DFT results

## Al1 B3 N4 (space group No. 115), -1.5% uniaxial strain along [110]
vdW-DF3-opt1 results
energy relative to the unstrained cell: 2.300 meV/atom
uniaxial stress, positive in tension: -6.887 GPa